DFT results

monoclinic WCrB8 (#12), biaxially strained by +3.6% in the (001) plane by GGA-PBEsol => density of states within about 0.2 eV of the Fermi energy 0.135 states/eV per atom
tetragonal ReMn3Zn4 (#123) by GGA-PBEsol => density of states within about 0.2 eV of the Fermi energy 0.558 states/eV per atom, spin polarisation in the vicinity of the Fermi level -25.32 %, highest spin moment of any atom 3.119 Bohr magnetons
hexagonal Co2AgCu (#187) by WC => density of states within about 0.2 eV of the Fermi energy 1.030 states/eV per atom, Fermi-surface average of vF 3.077 10⁵ m/s, spin polarisation in the vicinity of the Fermi level -70.56 %, highest spin moment of any atom 1.773 Bohr magnetons
RuMo2Al (Fm-3m) by GGA-PBE => density of states within about 0.2 eV of the Fermi energy 1.252 states/eV per atom, Fermi-surface average of vF 3.392 10⁵ m/s
NiAs-type SnCu, uniaxial [0001] strain of +1.5% by GGA-PBE => density of states within about 0.2 eV of the Fermi energy 0.339 states/eV per atom, Fermi-surface average of vF 10.95 10⁵ m/s, tension-positive uniaxial stress 1.839 GPa
trigonal CoIr2 (#164), biaxially strained by +3% in the (0001) plane by DFT-LDA => density of states within about 0.2 eV of the Fermi energy 1.196 states/eV per atom, Fermi-surface average of vF 4.331 10⁵ m/s, spin polarisation in the vicinity of the Fermi level -17.16 %, highest spin moment of any atom 1.372 Bohr magnetons
β-TiPt by GGA-PBE => density of states within about 0.2 eV of the Fermi energy 1.403 states/eV per atom, Fermi-surface average of vF 3.932 10⁵ m/s
tetragonal CuO (#131) by r2SCAN meta-GGA => density of states within about 0.2 eV of the Fermi energy 0.554 states/eV per atom, Fermi-surface average of vF 2.953 10⁵ m/s
tetragonal NaSr2CBr (#99) by GGA-PBE => density of states within about 0.2 eV of the Fermi energy 0.316 states/eV per atom
rhombohedral PbGeAs2 (#160) by DFT-LDA => density of states within about 0.2 eV of the Fermi energy 0.171 states/eV per atom, Fermi-surface average of vF 3.504 10⁵ m/s
LaPd2Si2 (I4/mmm), +1.5% biaxial strain in the (001) plane by MS2 => density of states within about 0.2 eV of the Fermi energy 0.482 states/eV per atom
hexagonal PdFe5 (#187), using the PdNi5 cell parameters by GGA-PBEsol => density of states within about 0.2 eV of the Fermi energy 1.315 states/eV per atom, spin polarisation in the vicinity of the Fermi level -57.67 %, highest spin moment of any atom 2.582 Bohr magnetons